Calculated properties

Be2GeSiP4 (I-4)
functional: DFT-r2SCAN
κ_lat along the a axis at 300 K from the phonon Boltzmann equation in r2SCAN: 77.70 W/m·K
lattice thermal conductivity along the b axis at 300 K (BTE, r2SCAN): 77.70 W/m·K
κL,c(300 K) from DFT (r2SCAN) + phonon BTE: 72.40 W/m·K
phonon mean free path at 50% cumulative lattice thermal conductivity at 300 K (BTE, r2SCAN): 614.0 nm
r2SCAN-BTE orientationally averaged lattice thermal conductivity at 300 K in the isotopically pure limit: 85.16 W/m·K
four-phonon (4ph) share of scattering among the phonons responsible for heat transport at 300 K from the Peierls–Boltzmann equation in r2SCAN: 4.3 %

Lu2SrS4 (Pnma)
functional: DFT-r2SCAN
ρ: 5.72 g/cm³
ΔE vs. competing phases: -49 meV atom⁻¹
E_coh: 5.60 eV atom⁻¹
experimental value: density 5.84 g/cm³ (CaFe2O4 type, X-ray density)

InHgCu4 (F-43m)
functional: DFT-r2SCAN
bulk modulus: 115 GPa

In2CuPd5(010) surface (Pbam)
functional: DFT-r2SCAN
WF: 4.40 eV

V2LiF7 (C2/c)
functional: DFT-r2SCAN
ρ: 3.59 g/cm³
ΔE vs. competing phases: 4 meV atom⁻¹
E_coh: 4.96 eV atom⁻¹

Hf5Sc3N8 (R-3m)
functional: r²SCAN, from the optical spectrum
plasma frequency ωp of the free electrons: 6.93 eV

SrLaInO4 (Pca21)
functional: DFT-HSE06
V/N: 15.6 A^3/atom

rock-salt LiCl (Fm-3m)
functional: AMSET without the carriers' screening of phonons (r²SCAN's bands fitted to HSE06's, with spin-orbit coupling)
POP share of the total electron scattering rate at 900 K (pure crystal): 96 %
AMSET n-type PF_best/PF_worst at 900 K and the optimal doping for the best axis: 1.0
peak n-type thermoelectric power factor S²σ at 900 K along the most favorable axis, from AMSET: 5.1 μW/(cm K²)
electrical conductivity σ calculated with AMSET for 10¹⁹ cm⁻³ electron doping at 900 K: 6 S/cm
electron mobility at n = 10¹⁹ cm⁻³ and 900 K (AMSET): 4 cm2/V·s

ScTeSe (Cmcm)
functional: r²SCAN+rVV10
bulk modulus: 50 GPa

Ti3Co3Li4Sb2O16 (Cm)
functional: r²SCAN+U+rVV10
magnetic moment per atom: 0.00 μB/atom

Ni2MgSb (Fm-3m)
functional: r²SCAN+rVV10
bulk modulus: 133 GPa

melilite-type Be2Ho2SiO7
functional: DFT-r2SCAN
bulk modulus: 178 GPa

Ga3Sc5(11-1) surface (C2/m)
functional: DFT-r2SCAN
surface energy per unit area: 1.49 J/m²

Sb3Te2 (R-3m)
functional: G0W0@r²SCAN
quasiparticle band narrowing at the Fermi energy (G₀W₀ on top of r²SCAN): 0.00 %
occupied band width W_occ (G0W0 starting from r²SCAN): 13.07 eV
G0W0 quasiparticle weight at the Fermi level (r2SCAN starting point): 0.75

NaCo2(SeO4)2(OH)·H2O (Cm)
functional: r²SCAN+rVV10
bulk modulus: 66 GPa

Ga2BaB2O7 (Cmcm)
functional: DFT-HSE06
formation energy per atom: -2.46 eV atom⁻¹

Al4C2SeS (P3m1)
functional: r²SCAN with independent particles and HSE06's gap, where absorption reaches 1 per μm
remark: by direct transitions alone, 0.75 eV above the indirect gap
photon energy at which the absorption coefficient reaches 1 μm⁻¹: 4.01 eV

MnNi4Al3 (R-3m)
functional: r²SCAN, quasi-harmonic to first order
r2SCAN-calculated average linear thermal expansivity at T = 300 K: 11.1 ppm/°C
average linear thermal expansion coefficient from 300 to 1000 K calculated with r2SCAN: 12.1 ppm/°C
thermodynamic Gruneisen parameter γth at T = 300 K from the r2SCAN meta-GGA: 1.74
isochoric temperature derivative of pressure at 300 K from r2SCAN: 5.53 MPa/K

GaZr4C2 (Cmcm)
functional: DFT-r2SCAN
shear modulus: 102.7 GPa
E-modulus: 254 GPa

NbMnLaCaO6 (P2_1)
functional: DFT-r2SCAN
maximum local magnetic moment: 4.10 μB
Js: 0.00 T
ferromagnetic stabilization energy relative to the lowest competing magnetic order: -10 meV per magnetic atom

La2CuInS5 (Pnma)
functional: DFT-HSE06
formation energy per atom: -1.64 eV atom⁻¹

beta-sodium aluminate
functional: BSE on r²SCAN
O K-edge linear dichroism: 1.14 Mb
BSE core-exciton binding energy of the first O K-edge peak: -0.9 eV

SrZrB2O6 (R-3)
functional: DFT-r2SCAN
ρ: 4.02 g/cm³
ΔE vs. competing phases: -7 meV atom⁻¹
E_coh: 6.84 eV atom⁻¹

ZrCu2Ba2Se5 (C2/m)
functional: DFT-r2SCAN
electron-phonon coupling strength calculated with r2SCAN at a hole concentration of 0.05 per atom: 0.236
r2SCAN logarithmically averaged phonon energy ħω_log at a doping of 0.05 holes per atom: 9.8 meV
anisotropic Tc at a doping of 0.05 holes per atom (r2SCAN): 0.0 K
r2SCAN Tc for p-type doping of 0.05 holes per atom: 0.0 K